* HTlO$_{2}$ (Pa$\bar{3}$): PET-OMat-S+D3(BJ) (machine-learned potential) volume 10.8 Å³/atom